Simulation summary

1. gaseous Si(SiMe3)F3, name: trifluoro(trimethylsilyl)silane: G0W0@ωB97X-D3(BJ)//ωB97X-D3(BJ) ionization energy of occupied level 13, counted from the highest, degenerate levels grouped 19.8 eV
2. single Co adatom at a close-packed step on vicinal Nb(110): RPBE (remark: the same calculation in r2SCAN+rVV10 missed its lab check on metal adatoms; functionals disagree on its spin; the slab's magnetism may be an artefact) Ead at the lower side of the step edge (isolated-atom reference, negative = stable) -4.356 eV
3. fluorinated α-Al2O3(0001) with 10.2 F/nm², ligand transfer F* + Ga(NMe2)3 → NMe2* + GaF(NMe2)2, which hands NMe2 to a top Al atom (originally bonded to 2 O and 2 F), periodic surface cell, 1.37 nm² in area: HSE06-D3(BJ)//r2SCAN+rVV10 (remark: not checked against measurements; the starting site has a lower form) adsorption energy of the unreacted molecule (negative = exothermic) -2.30 eV, overall reaction energy, separated reactants to separated products -0.01 eV, final-state energy before desorption, relative to the separated reactants -1.86 eV, desorption energy of the gaseous reaction product 1.85 eV
4. amorphous HfO2 with 6.7 OH groups/nm², C atom (bonded to 3 H and C) of intact adsorbed HNEtMe, adsorbed at an areal density of 0.84/nm²: HSE06 ΔSCF on r2SCAN+rVV10 geometries (remark: its lab check passed, but had no case like this; one small patch, and a learned potential made the glass) BE(C 1s) relative to E_vac of the surface prior to adsorption (single-line experimental calibration) 289.75 eV
5. slab model of the orthorhombic Pca21 Hf0.5Zr0.5O2 (011) surface (free-standing, 8 cation layers), polar direction c, Hf/Zr/Hf/Zr plane sequence, per 37 Å² cell the positive face gains 2 F⁻ and the negative face has as many O replaced with F: one-shot HSE06 on r2SCAN+rVV10 orbitals and geometries (remark: not checked against measurements; it may have no barrier to the lower form; only metastable; the k-mesh can miss a band edge) electron affinity of the P+ face measured from the bulk EC 1.15 eV, electron affinity from the bulk CBM at the negative polar surface 0.93 eV
6. monoclinic ZrO2 (P21/c), Al on Zr's site next to interstitial H, charge -1, spin 1/2, about C1 symmetry, nucleus: Zr with 7 O at 2.08 to 2.41 Å, with the most spin: HSE06 (remark: hardly checked against measurements for such a metal; this charge is never the stable one; much of the isotropic part may be the PAW potential's error; the isotropic part is numerically unsure by about 3 MHz; the orbital term is left out, and may be large; the isotropic part lacks core polarization) smallest-magnitude principal value of the ⁹¹Zr hyperfine tensor 43.9 MHz, zirconium-91 principal hyperfine coupling (intermediate in magnitude) 66.7 MHz, ⁹¹Zr hyperfine interaction tensor eigenvalue of greatest magnitude 84.9 MHz
7. (101) surface of α-cristobalite SiO2 with a single-silanol density of 4.9 nm⁻², C atom (in C8H20HfN2; bonded to 2 H, N and C; C-N 1.45 Å, C-C 1.53 Å) of the adsorbed product of the step O-Hf(NEt2)3* + H → O-Hf(NEt2)2* + HNEt2 (earlier: Hf(NEt2)4 binds at O-H and loses NEt2 as HNEt2), adsorbed at an areal density of 0.61/nm²: r2SCAN ΔSCF on r2SCAN+rVV10 geometries (remark: not checked against measurements; the product may have lower forms) core-level C 1s binding-energy shift (relative to C bonded to 2 H, N and C in gaseous Hf(NEt2)4, a mean over 8 such atoms) 0.35 eV, initial-state part of the C 1s shift (relative to C bonded to 2 H, N and C in gaseous Hf(NEt2)4, a mean over 8 such atoms) 0.92 eV, final-state (screening) part of the C 1s shift (relative to C bonded to 2 H, N and C in gaseous Hf(NEt2)4, a mean over 8 such atoms) -0.57 eV
8. amorphous SiBCN with 8% H (modelled as Si28B24N54C8H10), reaction B-N + HBr → B-Br + H-N of one molecule with one B-N bond, at one 1.47 Å bond picked for a low product, with the attacked B bonded to 3 N, and the leaving N to 3 B at angles of 96° and 118° to the bond: r2SCAN on r2SCAN+rVV10 geometries (remark: not checked against measurements; the glass is a bond-switching model; this glass's gap and easiest reactions may be those of defects) energy of the pre-reaction complex relative to the gas-phase molecule and the bare glass 0.01 eV
9. low-density amorphous structure of InGaZnO4 at 5.24 grams per cubic centimetre, O atom (bonded to 2 In and 1 Ga; to 3 In and 1 Ga without the defect; 2.87 Å from the defect) at an O vacancy with one H 3.9 Å away (charge -1; as H on metal; the missing O was bonded to 2 In and 1 Ga; the metals nearest to the vacant site are In at 1.6 Å, In at 2.0 Å, In at 2.9 Å, In at 3.5 Å and Ga at 3.5 Å): r2SCAN (remark: such values missed their lab check; a learned potential made the glass; metals trap two of the electrons, and in HSE06 such forms are almost never as stable as charge +1) ¹⁷O NMR quadrupolar coupling parameter C_Q 4.43 MHz, asymmetry ηQ of the quadrupole coupling tensor 0.30
10. hydroxylated anatase TiO2(001) surface with a terminal OH density of 4.7 nm⁻², reaction O-H* + TiCp2Me2 → O-Ti(C5H5)2Me* + CH4 (first ligand exchange), slab model with a 1.28 nm² lateral cell: transition-state theory on rev-vdW-DF2//r2SCAN+rVV10 (remark: r2SCAN+rVV10 missed its lab check on barriers) lg(k/s⁻¹), adsorbed state → TS, at 100 °C 11.5, lg(k/s⁻¹), adsorbed state → TS, at 200 °C 11.7, lg(k/s⁻¹), adsorbed state → TS, at 300 °C 11.8, lg(k/s⁻¹), adsorbed state → TS, at 400 °C 11.9
11. Y at the Σ5 (001) twist boundary in body-centred cubic Mo, 0.99 nm² per solute atom: RPBE (remark: the same calculation in r2SCAN missed its lab check) solute segregation energy to the lowest-energy site from a substitutional site in bulk Mo (negative if bound) -1.13 eV
12. outward diffusion of F at the Ir(111) surface, the most weakly bound atom of an adsorbed layer of 5.2 F atoms/nm² (3 per cell), with the others left on the surface, from its most stable site 2.15 to 4.3 Å deep to that on the surface: rev-vdW-DF2 (remark: not checked against measurements; metastable, as a structure with a displaced host atom lies over 1 eV lower; the saddle leads to a state with a displaced host atom; the saddle leads to a state with another adatom moved; not the effective barrier, as the route passes a lower minimum that would trap the atom) transition-state energy relative to the initial state, excluding zero-point energy 0.01 eV
13. amorphous In-Zn-O with In:Zn = 1:2, Zn atom (bonded to 4 O; 3.77 Å from the defect) at an O vacancy (charge +2; the missing O was bonded to 3 Zn; nearest metals Zn at 2.1 Å, Zn at 2.2 Å, Zn at 2.8 Å, Zn at 2.8 Å and Zn at 3.2 Å): r2SCAN (remark: such values missed their lab check; a learned potential made the glass; the sign means little, as η is near 1) ⁶⁷Zn C_Q 13.8 MHz, asymmetry ηQ of the quadrupole coupling tensor 0.97
14. amorphous In-Ga-O with In:Ga = 1:5, Ga atom (bonded to 4 O; 3.87 Å from the defect) at an O vacancy holding one H (charge +1; as H on metal; the missing O was bonded to 3 Ga; nearest metals Ga at 1.5 Å, Ga at 1.9 Å, Ga at 3.4 Å, Ga at 3.6 Å and Ga at 3.6 Å): r2SCAN (remark: such values missed their lab check; a learned potential made the glass; includes a lasting rearrangement of the glass) ⁷¹Ga QCC (C_Q) 21.9 MHz, asymmetry ηQ of the quadrupole coupling tensor 0.73
15. Cl_Co substitutional defect at the Σ3 (112)/[1-10] symmetric tilt GB in fluorite CoSi2, boundary loaded with 0.96 solute atoms per nm²: r2SCAN (remark: not checked against measurements) lowest segregation energy relative to the same kind of site in bulk CoSi2 (negative if bound) -0.38 eV
16. step MoI4* + Si* → MoI3* + SiI* on Si-terminated Mo3Si(110) at a pre-existing Si coverage of 17.7 per nm², slab area 1.35 × 10⁻¹⁴ cm² per cell: rev-vdW-DF2 (remark: this method missed its lab check on clean surfaces' barriers; the surface itself rearranges; the search may have missed a lower arrangement of the layer; the path may rise further; only an estimate, as no saddle converged) activation energy relative to the separately adsorbed reactants 0.63 eV, reverse barrier height, Eb,rev, from products at infinite separation on the surface 1.84 eV